Calculated properties

We ran PBEsol on HSE06 geometries on a vacancy–B defect pair (Va_N–B_Al) in AlN (charge 0, spin 1/2, about Cs symmetry, nucleus: Al with 3 N at 1.89 to 1.90 Å, 3.36 Å from the atom with the most spin) (remark: the isotropic part lacks core polarization) and found that its isotropic component of the aluminum-27 hyperfine interaction is 46.9 MHz and its ²⁷Al anisotropic hyperfine constant b (A∥ = a + 2b) is 4.86 MHz.
When gaseous WMe5 (name: pentamethyltungsten) is calculated with binary-encounter-Bethe (BEB) theory on G0W0 levels//ωB97X-D3(BJ) (remark: not checked against measurements), the maximum total electron-impact ionization cross section is 24.1 Å² and the electron ionization (EI) cross-section peak energy is 68 eV.
We ran r²SCAN+rVV10//rev-vdW-DF2 on the reaction Ni(PF3)* → Ni* + PF3* on Ni-terminated δ-Ni2Si(100) (axes b < a < c) precovered with 1.9 PF3 per nm² (1.05 nm² cell) (remark: the same calculation in rev-vdW-DF2 missed its lab check on clean surfaces' barriers) and found that its energy barrier for the surface reaction from the adsorbed initial state is 0.83 eV and its reverse barrier height, Eb,rev, from products at infinite separation on the surface is 0.84 eV.
We ran PW6B95-D3(BJ)//ωB97X-D3(BJ) on the reactant complex of the gas-phase ligand exchange TiHCpCl2 + BH3 → TiH2CpCl + BH2Cl (singlet) (remark: not checked against measurements) and found that its relative enthalpy ΔH at 298 K (isolated reactants taken as zero) is -170.3 kJ/mol.
When the reaction SiCl3* → SiCl2* + Cl* (further dissociation; following Si2Cl6 → SiCl3* + SiCl3*; the grafted Si is bonded to one N of the surface; SiCl3 = trichlorosilyl) on clean (0001) face of β-Si3N4 (1.50 nm² cell) is calculated with r²SCAN+rVV10 (remark: not checked against measurements; other bonds change too; the starting surface has a lower form), the reverse reaction barrier is 3.44 eV.
When a Zn atom (bonded to 4 O; 3.29 Å from the defect) at interstitial H (charge +1; as a hydroxyl; nearest metals In at 2.6 Å, In at 2.7 Å, In at 3.0 Å, In at 3.1 Å and In at 3.1 Å) in amorphous In-Zn-O with In:Zn = 2:1 is calculated with HSE06 on r²SCAN geometries (remark: such values missed their lab check; a learned potential made the glass; includes a lasting rearrangement of the glass), the ⁶⁷Zn C_Q is -34.2 MHz.
When a single Ta adatom at a square-microfacet (A-type) step on the Re(0001) surface is calculated with r²SCAN+rVV10, the first-neighbour Re distance at the step foot is 2.55 Å, the atoms-in-molecules (Bader) charge at the step foot is 0.75 e and the absolute value of the Hirshfeld magnetic moment at the step's foot is 0.00 μ_B.
We ran binary-encounter-Bethe (BEB) theory on G0W0 levels//ωB97X-D3(BJ) on gaseous CaH2 (name: calcium dihydride) (remark: not checked against measurements) and found that its total ionization cross section at an incident electron energy of 10 eV is 0.770 Å², its total ionization cross section at an incident electron energy of 12 eV is 1.97 Å², its total ionization cross section at an incident electron energy of 15 eV is 3.37 Å², its total ionization cross section at an incident electron energy of 20 eV is 4.82 Å², its total ionization cross section at an incident electron energy of 30 eV is 5.92 Å² and its total ionization cross section at an incident electron energy of 50 eV is 5.98 Å².
We ran hybrid DFT (HSE06) on Mn on In's site in bixbyite In2O3 (space group Ia-3) (on the In site with 6 O neighbours at a mean 2.18 Å, net spin 3 μB at charge +1 and 4 μB at charge 0, in a metastable form at charge 0) (remark: the host also self-traps holes; such values missed their lab check) and found that its emission linewidth at 0 K for hole capture by the 0 charge state is 0.49 eV.
When As_Ti in TiSi(210) (Si/Ti-terminated, site depth 5.1 Å) (axes b < c < a) is calculated with rev-vdW-DF2, the height of the arsenic atom over the uppermost atoms of the pristine surface is -5.42 Å, the As off-centering distance is 0.57 Å, the As–Si nearest-neighbour distance is 2.32 Å, the As–Ti nearest-neighbour distance is 2.76 Å, the q_Bader(As) is -0.55 e and the maximum relaxation distance of any host atom is 0.27 Å.
We ran r²SCAN+rVV10 on Sc,H-codoped polar orthorhombic Hf0.5Zr0.5O2 (Pca2₁) with Sc on 3.12% of cation sites and H on 1.56% of anion sites (stress-free, one quasi-random Zr16Hf15ScO63H cell) (remark: not checked against measurements) and found that its unit-cell edge length a is 5.245 Å, its lattice parameter b is 5.039 Å and its c lattice parameter is 5.065 Å.
When a Cr atom occupying a Ge lattice site (Cr_Ge) in rutile GeO2 (space group P42/mnm) (in its lowest form at each charge) is calculated with DD-r²SCAN (remark: not checked against measurements), the relaxation volume for q = +1, EF at the VBM is -0.1 Å^3 and the ΔV_rel (q = +1, EF = EC) is 8.2 Å^3.